Y3Fe4B4C3 (I4/mmm), F substituting for B (site 1 of 2), 25% F | r2SCAN | DOS within ~0.4 eV of EF 0.470 states/eV per atom | near-EF spin polarization -38.90 % | total spin magnetic moment of the cell 10.04 μB | maximum atom-resolved spin moment 2.846 μB